Within DD-PBE0 on HSE06 geometries, Pt at the Zr position in m-zirconium(IV) oxide (charge +2, spin 1, about C1 symmetry) (remark: a lower, rearranged state exists) is found to have an integrated spin density summed over all O sites of 1.47 electrons, an integrated spin density summed over all Pt sites of 0.56 electrons and an integrated spin density summed over all Zr sites of -0.02 electrons.